Simulation summary

Crystal & Space group & Case & Method & Remark & Result \\
\hline
diamond cubic Si & Fd-3m & As on Si's site next to interstitial Si, charge +1 & DFT (r2SCAN) & such values missed their lab check; one k-point can split like atoms by about 0.3 eV; the frozen core may make Si's shifts 10 to 20% too large & initial-state Si 2p binding-energy shift from the perfect crystal (one atom 3.5 Å from the defect's centre, the higher in value of 2 sorts there) 0.68 eV; initial-state Si 2p binding-energy shift from the perfect crystal (mean over 2 atoms 3.7 Å from the defect's centre) 0.43 eV; initial-state Si 2p binding-energy shift from the perfect crystal (one atom 3.9 Å from the defect's centre) 0.42 eV; initial-state Si 2p binding-energy shift from the perfect crystal (one atom 4.0 Å from the defect's centre) 0.24 eV; initial-state Si 2p binding-energy shift from the perfect crystal (mean over 2 atoms 4.1 Å from the defect's centre) 0.29 eV; initial-state Si 2p binding-energy shift from the perfect crystal (mean over 2 atoms 4.3 Å from the defect's centre) 0.35 eV \\
β-Si3N4 & P63/m & N on Si's site, charge -1 & DFT (r2SCAN) & such values missed their lab check; the frozen core may make Si's shifts 10 to 20% too large & initial-state Si 2p binding-energy shift from the perfect crystal (one atom 2.8 Å from the defect's centre, the 3rd highest in value of 3 sorts there) -0.15 eV; initial-state Si 2p binding-energy shift from the perfect crystal (one atom 2.8 Å from the defect's centre, the 2nd highest in value of 3 sorts there) 0.00 eV; initial-state Si 2p binding-energy shift from the perfect crystal (mean over 2 atoms 2.8 Å from the defect's centre, the highest in value of 3 sorts there) 0.07 eV; initial-state Si 2p binding-energy shift from the perfect crystal (one atom 3.0 Å from the defect's centre) -1.31 eV; initial-state Si 2p binding-energy shift from the perfect crystal (one atom 3.1 Å from the defect's centre) -1.35 eV; initial-state Si 2p binding-energy shift from the perfect crystal (one atom 3.4 Å from the defect's centre) -1.46 eV \\
disilicon dinitride oxide (Si₂N₂O) & Cmc2₁ & C-H pair (C_{N}–Hᵢ), defect charge of 0 & DFT (r2SCAN) & such values missed their lab check; the frozen core may make Si's shifts 10 to 20% too large & initial-state Si 2p binding-energy shift from the perfect crystal (mean over 3 atoms 2.0 Å from the defect's centre) -0.30 eV; initial-state Si 2p binding-energy shift from the perfect crystal (one atom 4.2 Å from the defect's centre) 0.09 eV; initial-state Si 2p binding-energy shift from the perfect crystal (one atom 4.5 Å from the defect's centre) -0.08 eV \\
quartz (silicon(IV) oxide) & P3₂21 & Na interstitial, defect charge of +1 & DFT (r2SCAN) & such values missed their lab check; the frozen core may make Si's shifts 10 to 20% too large & initial-state Si 2p binding-energy shift from the perfect crystal (mean over 2 atoms 2.8 Å from the defect's centre) 1.05 eV; initial-state Si 2p binding-energy shift from the perfect crystal (mean over 2 atoms 2.9 Å from the defect's centre) 1.13 eV; initial-state Si 2p binding-energy shift from the perfect crystal (mean over 2 atoms 3.4 Å from the defect's centre) 0.95 eV \\
4H-carborundum & P6₃mc & Cl-N pair (Cl_{C}–N_{C}), 4H phase, q = +2, C lattice site with 4 C–Si distances of 1.88–1.90 Å & DFT (r2SCAN) & such values missed their lab check; the frozen core may make Si's shifts 10 to 20% too large & initial-state Si 2p binding-energy shift from the perfect crystal (one atom 1.8 Å from the defect's centre) 0.58 eV; initial-state Si 2p binding-energy shift from the perfect crystal (one atom 2.5 Å from the defect's centre, the 3rd highest in value of 3 sorts there) 0.88 eV; initial-state Si 2p binding-energy shift from the perfect crystal (one atom 2.5 Å from the defect's centre, the 2nd highest in value of 3 sorts there) 0.99 eV; initial-state Si 2p binding-energy shift from the perfect crystal (mean over 2 atoms 2.5 Å from the defect's centre, the highest in value of 3 sorts there) 1.63 eV; initial-state Si 2p binding-energy shift from the perfect crystal (one atom 3.5 Å from the defect's centre) 1.60 eV; initial-state Si 2p binding-energy shift from the perfect crystal (one atom 3.7 Å from the defect's centre) 0.30 eV \\
zincblende Si₀.₅Ge₀.₅ & F4̄3m & Ge interstitial, +2 charge state in the ordered alloy & DFT (r2SCAN) & such values missed their lab check; one k-point can split like atoms by about 0.3 eV; the frozen core may make Si's shifts 10 to 20% too large & initial-state Si 2p binding-energy shift from the perfect crystal (mean over 4 atoms 2.5 Å from the defect's centre) 0.91 eV; initial-state Si 2p binding-energy shift from the perfect crystal (mean over 5 atoms 4.6 Å from the defect's centre) 0.48 eV \\